orthorhombic BaCuScTe<sub>2</sub>Se in Cmcm by r2SCAN+rVV10 → average electron effective mass 0.53 m0
monoclinic K<sub>2</sub>PbHgF<sub>8</sub> in P2/m by r2SCAN meta-GGA → average electron effective mass 1.10 m0